DFT results

Crystal, Symmetry, Case, Functional, Remark, Result
Sc3PdAg2, P4/mmm, "(1 1 0) surface plane, 9.4 Å film", r2SCAN, -, surface energy σ 1.3 J m⁻²
Co5NiIn2, I4/mmm, -, PBEsol, -, heat of formation 0.2 eV per atom
stannite CZGeSe, -, "Re(Ge), 1 in 4", PBEsol, doubtful, total spin moment per cell 0.164 Bohr magnetons; maximum spin magnetic moment on a single atom 0.085 Bohr magnetons
Al2GaPAs2, Imm2, "(010) surface, 5.9 Å film", LDA, -, calculated minimum vertical band gap 0.661 eV
In2AlAs2Sb, I-4m2, "(1 0 0) surface plane, 4.3 Å film", PBEsol, -, ionization potential (IP) 4.8 eV
PbBi2Te2Se2, P2/m, -, mBEEF, doubtful: it includes the strain energy of another functional's geometry, heat of formation -0.3 eV per atom
Mg3ScZn8, P3m1, -, r2SCAN, -, lattice constant a 5.151 Å; c 8.427 Å
La2RuPt3As4, P-4m2, "neutral La(Pt) (4-fold site), 30-atom cell, from the pure elements", r2SCAN, -, E_f 1.7 eV
Ga8N, I4/mmm, -, SevenNet-0 (machine-learned potential), -, volume 17 A^3/atom
CaPuO4, R-3m, "(11-20) surface plane, 5.8 Å film", r2SCAN, doubtful: it includes the strain energy of another functional's geometry, surface energy σ 0.8 J m⁻²
Sc6HfZrO2, Cm, -, optPBE-vdW, -, heat of formation -1.2 eV per atom
PbAl2ZrO6, R3, "neutral Zr-on-Al antisite (site 1 of 2), 70-atom cell, from the pure elements", HSE06, doubtful: it includes the strain energy of another functional's geometry, E_f 0.8 eV
Mn4SnSb3, P-6m2, -, r2SCAN, -, D(E) averaged from about 0.4 eV below to about 0.4 eV above EF 0.406 states/eV per atom; spin polarisation in the vicinity of the Fermi level 10.75 %; maximum spin magnetic moment on a single atom 3.947 Bohr magnetons
LiZrSe2, P-3m1, "(11-20) surface plane, 11.0 Å film", r2SCAN+SOC, doubtful: it includes the strain energy of another functional's geometry, surface energy σ 0.7 J m⁻²
Hf3ZrS6Se2, Pm, "neutral V(Se) (next to 1 Hf and 2 Zr), 24-atom cell", rVV10, "doubtful: the moment doesn't fit the electron count, so bands are partly filled on this k-mesh", total spin moment per cell 1.708 Bohr magnetons; maximum spin magnetic moment on a single atom 0.267 Bohr magnetons
Mg2Ru2Sn, -, "(100)-oriented slab, about 10 Å thick (on the ordered crystal's own axes), with Cd for the outermost Mg", r2SCAN, -, spin polarisation in the vicinity of the Fermi level -5.80 %; maximum spin magnetic moment on a single atom 0.856 Bohr magnetons
NdOI, P4/nmm, -, HSE06+D3(BJ), -, maximum spin magnetic moment on a single atom 2.838 Bohr magnetons
KLa2TaO6, C2/m, "S substituting for O (site 1 of 4), 1 in 24", PBEsol, -, calculated largest energy gap near the Fermi level 3.159 eV; calculated E_LUMO − E_HOMO 3.159 eV
barium iridium trioxide (BaIrO3), P63mc, -, PBEsol, -, spectral reflectance at 589 nm 14.90 %; n at 589 nm 2.257; k at 589 nm 0.030; n at 193 nm 2.106
Cd2HgSSe2, P3m1, "(11-20) surface plane, 8.5 Å film", r2SCAN, -, calculated Eg 1.5 eV
RuPtZnAl, F-43m, -, r2SCAN, -, heat of formation -0.7 eV per atom
Hf2TiRh3, P4/mmm, -, PET-MAD-S 1.6 (machine-learned potential), -, bulk modulus B 163 GPa
Mg8LaAg4, I4/mmm, "Pb(Ag), 25% Pb", MS-B86bl, -, D(E) averaged from about 0.4 eV below to about 0.4 eV above EF 0.418 states/eV per atom
Ge2TeS2, Cc, "In substituting for Ge (4-fold site), 1 in 12", HSE06, doubtful: it includes the strain energy of another functional's geometry, energy of substitution 0.2 eV